First-principles data

As (No. 221), no spin / r2SCAN / bulk modulus: 86 GPa; vs expt.: As (R-3m): bulk modulus = 63.1 GPa (298 K)